TmNi2B2C [I4/mmm], (112) facet, B-terminated, with TmNi2C beneath
functional: r²SCAN
work function: 4.15 eV

Zr5Ga [Cmmm], (110) surface, ending in half a plane of Zr over Zr and Zr
functional: r²SCAN
work function: 3.47 eV

Sr4AgZn3 [Pmm2], (010) facet, Sr2Zn2-terminated, with Sr2AgZn beneath
functional: r²SCAN
work function: 2.68 eV

Al12Si [Im-3], (310) facet, Al-terminated, with 2 Al, Al and 2 Al beneath
functional: r²SCAN
work function: 4.18 eV